reduced-density amorphous InGaZnO<sub>4</sub> (ρ = 5.24 g cm⁻³), O atom (bonded to 1 In, 2 Ga and 1 Zn; to 2 Ga and 1 Zn without the defect; 2.77 Å from the defect) at an O vacancy (charge +2; the missing O was bonded to 2 In and 1 Zn; nearest metals In at 2.0 Å, In at 2.1 Å, Zn at 2.3 Å, Ga at 3.1 Å and Zn at 3.2 Å) by DFT-r2SCAN (remark: not checked against measurements; a learned potential made the glass; includes a lasting rearrangement of the glass; without the cell's charged background, about 0.2 eV higher per unit of positive charge; with the core hole its sign may differ) -> initial-state O 1s core-level shift (CLS) from the mean O binding energy in the defect-free film 0.97 eV, O 1s binding energy shift without final-state effects, relative to the same atom in the absence of the defect 0.69 eV